DFT results

DFT (r2SCAN) predicts that SbScTi2 (space group #63) has a D(E) averaged from about 0.2 eV below to about 0.2 eV above EF of 0.848 states/eV per atom. SCAN+rVV10 predicts that COTi2 (space group #141) has a D(E) averaged from about 0.2 eV below to about 0.2 eV above EF of 0.369 states/eV per atom.